Calculated properties

aluminum monotelluride (AlTe) (C2/m, no. 12)
functional: HSE06+D3(BJ)
bulk modulus B0: 31 GPa

CoNiSi (Pnma), Mo substituting for Co, 1 in 8
functional: LDA
remark: doubtful: it includes the strain energy of another functional's geometry
substitution energy: 1.30 eV

ZnAlGaSiAs4 (I-4)
functional: SevenNet-0+D3(BJ) (machine-learned potential)
formation enthalpy: -0.26 eV per atom

Ga₄Y₅ (C2/m, no. 12)
functional: MACE-MPA-0 (machine-learned potential)
average volume per atom: 24.9 Å^3/atom

HfY₂P₃(110) surface (I4/mmm, no. 139), 13.6 Å film
functional: r2SCAN
workfunction: 3.38 eV

WMo2O6 (P42/mnm)
functional: PBEsol
single-crystal elastic constant C33: 461.7 GPa
single-crystal elastic constant C44: 147.3 GPa
Poisson's ratio (Hill): 0.285

ordered Sn₀.₅Si₀.₅Pb₂ (Cm, no. 8)
functional: SevenNet-l3i5 (machine-learned potential)
remark: doubtful: it relaxed to a cell whose proportions differ from the given one's by over 8%
formation enthalpy: 0.27 eV per atom

Hf₃O (P6₃22, no. 182), F(O), 1 in 6
functional: HSE06
DOS within ~0.4 eV of EF: 0.386 states/eV per atom

GaAu₂Y₃Mg₃ (P6̄2m, no. 189)
functional: optB88-vdW
remark: doubtful
DOS within ~0.2 eV of EF: 0.619 states/eV per atom

AgCdGaSe3 (Cc)
functional: PET-OMat-S (machine-learned potential)
bulk modulus B0: 46 GPa

Zn₄BeS₅ (I4̄m2, no. 119)
functional: PBEsol+U
hole effective mass (harmonic mean over directions): 0.452 mₑ

Ni₇Pd₅, (100) film, about 12 Å thick ({10-12} on the underlying hexagonal axes), with Ge for the outermost Pd
functional: r2SCAN
DOS within ~0.2 eV of EF: 0.938 states/eV per atom
DOS spin polarization near EF: -64.63 %
largest atomic spin magnetic moment: 1.009 μ_B